Calculated properties

α-cristobalite SiO₂(101) slab terminated by single silanols at a coverage of 4.9 nm⁻², reaction O-H* + HfCl4 → O-HfCl3* + HCl, surface cell area 1.63 nm² / ωB97M-V//r²SCAN+rVV10 (remark: r2SCAN+rVV10 missed its lab check on barriers; a higher saddle may lie on the way) / activation barrier (from the adsorbed state) 0.53 eV / transition-state energy (relative to the separated reactants) -0.72 eV
Si(111), with one H on each top Si atom, etch step (*Si)GeH3 + HF(g) + H2O(g) → *SiH + GeH3F(g) + H2O(g) (HF breaking the last Ge-Si back bond, with H2O as the proton's relay), 1.15 nm² cell / r²SCAN+rVV10 (remark: this method missed its lab check on barriers; the saddle covers only part of the step) / activation barrier (from the adsorbed state) 1.92 eV / transition-state energy (relative to the separated reactants) 1.18 eV / reverse barrier (from the adsorbed products) 1.67 eV
4H-SiC(0001) with a single hydrogen atom chemisorbed on each first-layer Si atom, etch step (*C)3SiH + CF3(g) → (*C)3Si• + CHF3(g) (CF3• taking H), cell area 0.98 nm² / HSE06-D3(BJ)//r²SCAN+rVV10 (remark: this method missed its lab check on barriers; on the hexagonally stacked one of this polytype's two terraces; semilocal DFT tends to lower or remove radicals' barriers) / activation barrier (from the adsorbed state) 0.14 eV / transition-state energy (relative to the separated reactants) -0.02 eV / reverse barrier (from the adsorbed products) 0.86 eV / overall barrier (largest rise from any state to a later one, desorption included) 0.17 eV
Si0.5Ge0.5(100)-(2×1), with one H on each dimer atom, etch step (*Ge)2(*SiH)GeH + NF2(g) → (*Ge)2(*SiH)Ge• + NHF2(g) (NF2• taking H), 1.22 nm² cell / HSE06-D3(BJ)//r²SCAN+rVV10 with a ωB97M-V cluster correction (remark: r2SCAN+rVV10 missed its lab check on barriers; one random arrangement of the alloy; semilocal DFT tends to lower or remove radicals' barriers) / activation barrier (from the adsorbed state) 0.53 eV / transition-state energy (relative to the separated reactants) 0.41 eV / reverse barrier (from the adsorbed products) 0.82 eV / overall barrier (largest rise from any state to a later one, desorption included) 0.53 eV